Calculated properties

With HSE06, we obtain for ordered Ta$_{0.6}$Nb$_{0.4}$W (P2/m, monoclinic) a calculated band gap of 0.0 eV.

Calculations on a neutral H interstitial in PtPbAsO6 (P312) (27-atom cell, from the pure elements) with PET-OMat-S (machine-learned potential) yield a defect formation energy of -1.4 eV.

Calculations on AlSiS$_{3}$ (P$\bar{3}$1m, trigonal) with rev-vdW-DF2 yield an energy of formation of -0.9 eV per atom.

Calculations on $\mathrm{Cu_{Ni}}$ in NiVBaAs$_{2}$ (I$\bar{4}$m2, tetragonal) (1 in 5) with PBEsol yield a density of states within about 0.4 eV of the Fermi level of 0.541 states/eV per atom, a spin polarisation near the Fermi level of 40.25 %, a net spin moment of the cell of 5.852 μB and a largest spin moment on one atom of 1.175 μB.

Calculations on Hg$_{2}$CdTe$_{3}$ (I$\bar{4}$m2, tetragonal) with HSE06 (remark: doubtful: it includes the strain energy of another functional's geometry) yield an energy of formation of -0.4 eV per atom.

With PBEsol, we obtain for W$_{3}$Ta$_{2}$C$_{5}$ (P$\bar{6}$m2, hexagonal) a density of states within about 0.4 eV of the Fermi level of 0.412 states/eV per atom, a shear modulus (Hill average) of 225.0 GPa, a Young's modulus (Hill average) of 559.8 GPa, an elastic constant C11 of 634.5 GPa, an elastic constant C12 of 233.1 GPa and an elastic constant C13 of 165.6 GPa.

With r²SCAN, we obtain for the (010) surface of Ca2PF (Pmmn) (10.6 Å film) an ionization potential of 2.2 eV.

With LDA, we obtain for Al$_{3}$CoRu$_{2}$ (P4/mmm, tetragonal) (remark: doubtful: it includes the strain energy of another functional's geometry) an energy of formation of -0.6 eV per atom.

Calculations on SnPdMgLi (F$\bar{4}$3m, cubic) with LDA yield a calculated band gap of 0.0 eV.

With MACE-MPA-0 (machine-learned potential), we obtain for Ga$_{6}$AsP$_{4}$Sb (P1, triclinic) a shear modulus (Hill average) of 27.57 GPa, a Young's modulus (Hill average) of 72.13 GPa, a highest zone-centre vibration of the computed cell of 358.7 cm⁻¹, an energy of mixing from Ga6P5Sb and Ga6As5Sb in the Cm structure of 4.365 meV/atom, a Poisson's ratio (Hill average) of 0.308 and a Vickers hardness (empirical estimate) of 4.164 GPa.

With r2SCAN+D3(BJ), we obtain for $\mathrm{Al_{S}}$ (site 2 of 3) in ZrS$_{3}$ (P2$_{1}$/m, monoclinic) (1 in 36) (remark: doubtful) a net spin moment of the cell of 0.004 μB and a largest spin moment on one atom of 0.070 μB.

With MACE-MPA-0 (machine-learned potential), we obtain for TiIr4Al5 (P4/mmm) a lowest optical phonon at the zone centre (negative if imaginary) of 57.78 cm⁻¹.